DFT results

hafnon (HfSiO₄), Cu(Si); DD-RSH-CAM (remark: less sure for a partly filled d or f shell; a charge may not be stable; this method missed its lab check); (0/+) defect level above the top of the valence band: 2.10 eV; donor ionization energy (0/+): 6.79 eV; acceptor ionization energy (-/0): 2.23 eV; (-/0) defect level below the bottom of the conduction band: 6.66 eV